Calculated properties

| compound | symmetry | case | method | remark | result |
|---|---|---|---|---|---|
| hydroxylated monoclinic HfO2(-111), with 2.3 terminal OH and 2.3 bridging OH per nm² | - | band of the Hf-O stretch of OH bonded to Hf and Zr (one mode per cell) at the reacting site after the step O-H* + ZrCl4 → O-ZrCl3* + HCl, 1.3 nm² cell | r2SCAN+rVV10 | not checked against measurements; the product may have lower forms; less sure, as it couples to atoms that were held | infrared intensity (per cell, field normal to the surface) 8.5 km/mol |
| clean Ru(0001) | - | band of the Ru-C stretch of CH bonded to two C and Ru (mixed with the skeletal bend at CH bonded to two C and Ru; the higher in wavenumber of 2 such; one mode per cell) at the reacting site after the step aniline → NHPh* + H* (aniline dissociates at a bond to H), cell area 1.0 nm² | PBEsol | not checked against measurements; the product may have lower forms | infrared intensity (per cell, field normal to the surface) 0.1 km/mol |
| interstitial O hopping along the Σ3 (112)[11̄0] symmetric tilt grain boundary in IrAl with the CsCl structure | - | - | RPBE | not checked against measurements | migration barrier in the easiest direction minus the bulk's, plus the segregation energy -0.45 eV |
| 3C-SiC | F-43m | Sn on C's site, charge +2, 2 unpaired electrons, no free-carrier scattering | HSE06 (partly with r2SCAN force constants) + T-matrix and Boltzmann transport | the same calculation in r2SCAN missed its lab check on dopants that give free carriers; the defect's scattering is probably a little low; leaves out scattering by the defect's spin or reorientation; may not be converged in the phonon mesh; rough, as it's largely extrapolated to long waves; rough, as its electronic state depends on the k-points | lattice thermal conductivity at 300 K (1e21 defects/cm³) 46.1 W/(m K) |
| ordered In₀.₂₅Al₀.₇₅P | P4̄3m | Bi-for-Al substitution, chemically ordered alloy | HSE06 | - | distance from the Bi atom to its nearest neighbour, P (charge +2) 2.57 Å; displacement of the Bi atom from the lattice site (charge +2) 0.00 Å; distance from the Bi atom to its nearest neighbour, P (charge +1) 2.65 Å; displacement of the Bi atom from the lattice site (charge +1) 0.00 Å; distance from the Bi atom to its nearest neighbour, P (charge 0) 2.70 Å; displacement of the Bi atom from the lattice site (charge 0) 0.01 Å |
| zirconium nitride (ZrN) | #225 | vacancy-assisted Hf migration, substitutional on the Zr site, paired with V_Zr | r²SCAN | - | Bader charge of Hf (at the transition state) 2.10 e; magnetic moment of Hf (at the transition state) 0 μB; relaxation volume (at the transition state) 4.0 Å³; shortest Hf-N distance (at the transition state) 2.00 Å |
| Ir(hfac)(CO)2 adsorbed on Ir(111) precovered with 5.6 NH per nm² | - | 1.61 nm² cell, hfac: hexafluoroacetylacetonate | rev-vdW-DF2 | the layer rearranges into a lower form than its reference; the layer has a lower arrangement that the search missed; the search may have missed a lower arrangement of the layer | net Bader charge on the adsorbate -0.71 e; work function change on adsorption 0.75 eV; highest harmonic wavenumber of the adsorbate 3111 cm-1 |
| Sb_2O≡Ga• centre near the interface of Al₂O₃ on Ga-terminated GaSb(001) | - | 0.2 Å into the GaSb from interface 1, the upper cation-terminated (001) face of GaSb against Al2O3, total charge 0, reaction: Ga• + H2O → Ga-OH + H | LC-ωPBE + transition-state theory with a kT/h prefactor | one path at one site in one model; the released atom ends up bonded, not free; more than one step, with one saddle converged; the reactants have a lower arrangement; not checked against measurements | log10 of the zero-point-corrected forward rate per second (at 125 °C) 9.7; log10 of the zero-point-corrected forward rate per second (at 400 °C) 11.3 |
| amorphous In-Ga-Zn-O (In:Ga:Zn = 1:1:4) | - | O atom (bonded to 1 Ga and 3 Zn; to 1 Ga and 2 Zn without the defect; 2.69 Å from the defect) at interstitial H (charge -1; as H on metal; nearest metals Zn at 1.9 Å, In at 1.9 Å, Zn at 2.2 Å, Zn at 2.5 Å and Zn at 3.2 Å) | r²SCAN | such values missed their lab check; a learned potential made the glass; usually not the lowest form at this charge; includes a lasting rearrangement of the glass | quadrupole coupling C_Q of ¹⁷O 3.71 MHz; field-gradient asymmetry η 0.26 |
| copper dialuminide (CuAl₂) | #140 | vacancy-assisted Sc migration, Al-site species + V_Al pair, chemical-potential range cut off by elemental precipitation or spontaneous vacancies, stability against other compounds not imposed | r²SCAN | this method missed its lab check; an upper bound; diffusion in real samples may be far faster | activation energy of diffusion with equilibrium vacancies (Cu-rich) 1.66 eV; activation energy of diffusion with equilibrium vacancies (Al-rich) 1.90 eV |
| alpha-quartz germania | #152 | Feᵢ, μi = μi(pure element) for every species | rev-vdW-DF2 with HSE06 band edges | a lower state may be missing; not checked against measurements | formation energy with Fermi level in mid gap 0.33 eV; most stable charge with Fermi level in mid gap 2 e |
| bare rutile SnO2(110) | - | ligand transfer O* + SiF4 → O-SiF3* + F*, which hands F to a top Sn atom (originally bonded to 5 O), 1.29 nm² cell | r2SCAN+rVV10 | sensitive to the slab's thickness | F-Sn distance at the transition state (a bond that the reaction forms) 2.13 Å; Si-O distance at the transition state (a bond that the reaction forms) 1.81 Å; Si-F distance at the transition state (a bond that the reaction breaks) 1.78 Å; lower bound on the transition state's imaginary frequency 44 cm-1 |
| amorphous In-Ga-Zn-O (In:Ga:Zn = 1:2:1) | - | Zn atom (neighbours O at 1.97, 1.97, 2.03 and 2.07 Å; nearest metal Ga at 2.78 Å; 2.9 Å from the defect) at interstitial H (charge +1; as a hydroxyl; nearest metals Ga at 2.5 Å, Ga at 2.5 Å, Zn at 2.9 Å, In at 3.0 Å and In at 3.9 Å) | HSE06 ΔSCF on r2SCAN geometries | not checked against measurements; a learned potential made the glass; without the cell's charged background, about 0.2 eV higher per unit of positive charge | core-level Zn 2p binding-energy shift (relative to its element's mean in the defect-free film) 0.41 eV |
| amorphous ternary oxide containing gallium and zinc in a mole ratio of 2 to 1 | - | O atom (bonded to 2 Ga and 1 Zn; to 3 Ga and 1 Zn without the defect; 2.64 Å from the defect) at an O vacancy (charge +2; the missing O was bonded to 2 Ga and 2 Zn; nearest metals Ga at 2.2 Å, Zn at 2.4 Å, Ga at 2.4 Å, Zn at 2.7 Å and Zn at 2.8 Å) | r²SCAN | not checked against measurements; a learned potential made the glass; without the cell's charged background, about 0.2 eV higher per unit of positive charge; with the core hole its sign may differ | initial-state O 1s binding-energy shift (relative to its element's mean in the defect-free film) -0.04 eV; initial-state O 1s binding-energy shift (relative to the same atom without the defect) -0.26 eV |
| Ga on Al's site near the interface of Al2O3 on Al0.25Ga0.75N(0001) | - | 0.9 Å into the amorphous Al2O3 from interface 2, the N face, (000-1), of Al0.25Ga0.75N against Al2O3, at a site bonded to 1 N + 3 O | HISS | one site in one model; one charge is only metastable; the glass itself may hold the carrier; the same calculation in HSE06 missed its lab check | transition level above valence band of Al0.25Ga0.75N (+1/0) -0.08 eV |
| protolytic elimination of H₂ from SiHCl₃ + CH₃SH to form SiCl₃SCH₃ in the gas phase | - | - | PBE0-D3(BJ)//ωB97X-D3(BJ) | the same calculation in ωB97M-V missed its lab check on activation energies | activation enthalpy at 298 K (from separated reactants, singlet path) 156.5 kJ/mol |